| formula | system | method | remark | core-level C 1s binding-energy shift (relative to the mean line inside the 4H-SiC without the defect) [eV] |
|---|---|---|---|---|
| SiO2/4H-SiC (polar faces, model 3) | C atom (bonded to 1 F at 1.43 Å and 3 Si at 1.88 to 1.90 Å; bonded to the added F; 0.8 Å into the 4H-SiC from the interface at the C face (000-1) of 4H-SiC) at a C dangling bond (backed by three Si) with added F (charge -2; 0.1 Å into the 4H-SiC from the interface at the C face (000-1) of 4H-SiC) in a stack | r2SCAN ΔSCF on HSE06 geometries | atoms' shifts narrowly missed their lab check; one small model of the interface | 1.10 |